Calculated properties

Within a collision-limit estimate on ωB97M-V//PBE0-D3(BJ) with Lindemann falloff, the gas-phase reaction Al(CH3CH(CH2)CH3)F2 → Al(CH3CH(CH2)CH3)F + F (remark: not checked against measurements) is found to have a log10 of an upper bound on the rate constant in s⁻¹ (300 °C, in 100 Pa of N2) of -43.0.
Within a collision-limit estimate on r2SCAN-D4//PBE0-D3(BJ) with Lindemann falloff, the gas-phase reaction Al(N(CH3)2)Cl2 → AlCl2 + N(CH3)2 (remark: not checked against measurements) is found to have a log10 of an upper bound on the rate constant in s⁻¹ (300 °C, in 100 Pa of N2) of -13.0.
the gas-phase reaction CF2CCHC(CF2)OH → CF2CCHC(CF2)O + H was studied in a collision-limit estimate on CCSD(T)//PBE0-D3(BJ) with Lindemann falloff (remark: not checked against measurements), where its log10 of an upper bound on the rate constant in s⁻¹ (300 °C, in 100 Pa of N2) equals -14.7.
the gas-phase reaction cyclo[C(CH3)(SiCl3)CHCHCHCH] → cyclo[C(SiCl3)CHCHCHCH] + CH3 was studied in a collision-limit estimate on PBE0-D3(BJ) with Lindemann falloff (remark: not checked against measurements), where its log10 of an upper bound on the rate constant in s⁻¹ (300 °C, in 100 Pa of N2) equals -7.0.
the gas-phase reaction Mo(CH2CHCH2)4 → Mo(CH2CHCH2)3 + CH2CHCH2 was studied in a collision-limit estimate on ωB97M(2)//PBE0-D3(BJ) with Lindemann falloff (remark: not checked against measurements; far from the other functionals), where its log10 of an upper bound on the rate constant in s⁻¹ (300 °C, in 100 Pa of N2) equals 0.2.
the gas-phase reaction Al(CH3CH(CH3)O)(CH3)2 → Al(CH3)2 + CH3CH(CH3)O was studied in a collision-limit estimate on ωB97M(2)//PBE0-D3(BJ) with Lindemann falloff (remark: not checked against measurements), where its log10 of an upper bound on the rate constant in s⁻¹ (300 °C, in 100 Pa of N2) equals -26.3.
Within a collision-limit estimate on ωB97M-V//PBE0-D3(BJ) with Lindemann falloff, the gas-phase reaction CH2CHCHCH2 → CH2CHCHCH + H (remark: not checked against measurements) is found to have a log10 of an upper bound on the rate constant in s⁻¹ (300 °C, in 100 Pa of N2) of -25.4.
the gas-phase reaction cyclo[C(CCH)CHCHCHCHCH] → cyclo[C(CCH)CHCCHCHCH] + H was studied in a collision-limit estimate on ωB97M-V//PBE0-D3(BJ) with Lindemann falloff (remark: not checked against measurements), where its log10 of an upper bound on the rate constant in s⁻¹ (300 °C, in 100 Pa of N2) equals -26.1.
Within a collision-limit estimate on r2SCAN-D4//PBE0-D3(BJ) with Lindemann falloff, the gas-phase reaction Ta((CH3)3CN)(N(CH3)2)3 → Ta(CH3C(CH3)N)(N(CH3)2)3 + CH3 (remark: not checked against measurements) is found to have a log10 of an upper bound on the rate constant in s⁻¹ (300 °C, in 100 Pa of N2) of -4.0.
the gas-phase reaction SiH3OCH(CH2N(CH3)2)(CH3) → SiH3OCH(CH2NCH3)(CH3) + CH3 was studied in a collision-limit estimate on r2SCAN-D4//PBE0-D3(BJ) with Lindemann falloff (remark: not checked against measurements), where its log10 of an upper bound on the rate constant in s⁻¹ (300 °C, in 100 Pa of N2) equals -6.5.
the gas-phase reaction Mo(C6H6)(CO)3 → Mo(C6H6)(CO)2 + CO was studied in a collision-limit estimate on PBE0-D3(BJ) with Lindemann falloff (remark: not checked against measurements), where its log10 of an upper bound on the rate constant in s⁻¹ (300 °C, in 100 Pa of N2) equals -2.7.
the gas-phase reaction CH3CHCCCH2 → CH2CHCCCH2 + H was studied in a collision-limit estimate on ωB97M(2)//PBE0-D3(BJ) with Lindemann falloff (remark: not checked against measurements), where its log10 of an upper bound on the rate constant in s⁻¹ (300 °C, in 100 Pa of N2) equals -12.9.
the gas-phase reaction Al(Me-amd)I2 → Al(CH3)I2 + CH3NCNCH3 (Me-amd: N,N'-dimethylacetamidinate) was studied in transition-state theory on ωB97M-V//PBE0-D3(BJ) with Lindemann falloff (remark: this method missed its lab check on main-group rates; the saddle lies below the separated products; a bond opens before this saddle, over an unknown barrier), where its log10 of an upper bound on the rate constant in s⁻¹ (300 °C, in 100 Pa of N2) equals -10.2.
Within a collision-limit estimate on CCSD(T)//PBE0-D3(BJ) with Lindemann falloff, the gas-phase reaction AlF2I → AlF2 + I (remark: not checked against measurements) is found to have a log10 of an upper bound on the rate constant in s⁻¹ (300 °C, in 100 Pa of N2) of -17.6.
the gas-phase reaction CHCCHCCHCHO → CHCCHCCH + HCO was studied in a collision-limit estimate on PBE0-D3(BJ) with Lindemann falloff (remark: not checked against measurements), where its log10 of an upper bound on the rate constant in s⁻¹ (300 °C, in 100 Pa of N2) equals -8.0.
the gas-phase reaction O2 → 2 O was studied in a collision-limit estimate on PBE0-D3(BJ) with Lindemann falloff (remark: not checked against measurements), where its log10 of an upper bound on the rate constant in s⁻¹ (300 °C, in 100 Pa of N2) equals -39.3.
the gas-phase reaction Al(CH3CH(CH2)CH3)2(CH3) → Al(CH3CH(CH2)CH3)2 + CH3 was studied in a collision-limit estimate on r2SCAN-D4//PBE0-D3(BJ) with Lindemann falloff (remark: not checked against measurements), where its log10 of an upper bound on the rate constant in s⁻¹ (300 °C, in 100 Pa of N2) equals -11.4.
Within a collision-limit estimate on ωB97M-V//PBE0-D3(BJ) with Lindemann falloff, the gas-phase reaction HiPr-amd → CH3CH(CH3)NHC(CH3)N + CH3CHCH3 (HiPr-amd: N,N'-diisopropylacetamidine) (remark: not checked against measurements) is found to have a log10 of an upper bound on the rate constant in s⁻¹ (300 °C, in 100 Pa of N2) of -8.6.
the gas-phase reaction CH3CH(CH3)NCCHNC(CH3)CH3 → CH3C(CH3)NCHCN + CH3CHCH3 was studied in a collision-limit estimate on PBE0-D3(BJ) with Lindemann falloff (remark: not checked against measurements), where its log10 of an upper bound on the rate constant in s⁻¹ (300 °C, in 100 Pa of N2) equals 3.8.
the gas-phase reaction Al(CH3CH(CH2)CH3)2(Me-amd) → Al(CH3CH(CH2)CH3)2 + Me-amd (Me-amd: N,N'-dimethylacetamidinate) was studied in a collision-limit estimate on CCSD(T)//PBE0-D3(BJ) with Lindemann falloff (remark: not checked against measurements; the program warned about an electronic state), where its log10 of an upper bound on the rate constant in s⁻¹ (300 °C, in 100 Pa of N2) equals -27.2.
the gas-phase reaction Ru(hfac)2(CO)2 → Ru(hfac)(CO)2 + hfac (hfac: hexafluoroacetylacetonate) was studied in a collision-limit estimate on ωB97M-V//PBE0-D3(BJ) with Lindemann falloff (remark: not checked against measurements), where its log10 of an upper bound on the rate constant in s⁻¹ (300 °C, in 100 Pa of N2) equals -8.4.
Within a collision-limit estimate on r2SCAN-D4//PBE0-D3(BJ) with Lindemann falloff, the gas-phase reaction MoCp2Cl2 → MoCpCl2 + Cp (remark: not checked against measurements; the products need a change of spin) is found to have a log10 of an upper bound on the rate constant in s⁻¹ (300 °C, in 100 Pa of N2) of 1.2.
Within a collision-limit estimate on r2SCAN-D4//PBE0-D3(BJ) with Lindemann falloff, the gas-phase reaction Al(Me-amd)I2 → AlI2 + Me-amd (Me-amd: N,N'-dimethylacetamidinate) (remark: not checked against measurements) is found to have a log10 of an upper bound on the rate constant in s⁻¹ (300 °C, in 100 Pa of N2) of -22.8.
the gas-phase reaction ZrI4 → ZrI3 + I was studied in a collision-limit estimate on r2SCAN-D4//PBE0-D3(BJ) with Lindemann falloff (remark: not checked against measurements), where its log10 of an upper bound on the rate constant in s⁻¹ (300 °C, in 100 Pa of N2) equals -13.5.
Within transition-state theory on ωB97M-V//PBE0-D3(BJ) with Lindemann falloff, the gas-phase reaction Zr(N(CH3)2)4 → Zr(CH3NCH2)(N(CH3)2)2 + HN(CH3)2 (remark: this method missed its lab check on main-group rates; the saddle lies below the separated products) is found to have a log10 of an upper bound on the rate constant in s⁻¹ (300 °C, in 100 Pa of N2) of -2.4.
Within a collision-limit estimate on PBE0-D3(BJ) with Lindemann falloff, the gas-phase reaction Ru(C6H6)(chd) → Ru(C6H6) + chd (chd: 1,3-cyclohexadiene) (remark: not checked against measurements; the products need a change of spin) is found to have a log10 of an upper bound on the rate constant in s⁻¹ (300 °C, in 100 Pa of N2) of -11.0.
Within a collision-limit estimate on ωB97M-V//PBE0-D3(BJ) with Lindemann falloff, the gas-phase reaction Zr(CH3O)(MeCp)2(CH3) → Zr(CH3O)(MeCp)(CH3) + MeCp (remark: not checked against measurements) is found to have a log10 of an upper bound on the rate constant in s⁻¹ (300 °C, in 100 Pa of N2) of -13.2.
the gas-phase reaction SiH3N(C(CH3)(NCH3))(CH3) → HMe-amd + SiH2 (HMe-amd: N,N'-dimethylacetamidine) was studied in transition-state theory on PBE0-D3(BJ) with Lindemann falloff (remark: the same calculation in ωB97M-V missed its lab check on main-group rates; the saddle lies below the separated products), where its log10 of an upper bound on the rate constant in s⁻¹ (300 °C, in 100 Pa of N2) equals -7.4.
Within a collision-limit estimate on r2SCAN-D4//PBE0-D3(BJ) with Lindemann falloff, the gas-phase reaction Al(C2H5)2Br → Al(C2H5)(CH2)Br + CH3 (remark: not checked against measurements) is found to have a log10 of an upper bound on the rate constant in s⁻¹ (300 °C, in 100 Pa of N2) of -9.2.
the gas-phase reaction MoCp(CO)2(NO) → MoCp(CO)(NO) + CO was studied in a collision-limit estimate on ωB97M(2)//PBE0-D3(BJ) with Lindemann falloff (remark: not checked against measurements; a ground state's spin is unsure), where its log10 of an upper bound on the rate constant in s⁻¹ (300 °C, in 100 Pa of N2) equals -1.0.
Within a collision-limit estimate on PBE0-D3(BJ) with Lindemann falloff, the gas-phase reaction IrF4 → IrF3 + F (remark: not checked against measurements) is found to have a log10 of an upper bound on the rate constant in s⁻¹ (300 °C, in 100 Pa of N2) of -18.7.
the gas-phase reaction CpH → Cp + H was studied in a collision-limit estimate on PBE0-D3(BJ) with Lindemann falloff (remark: not checked against measurements), where its log10 of an upper bound on the rate constant in s⁻¹ (300 °C, in 100 Pa of N2) equals -12.9.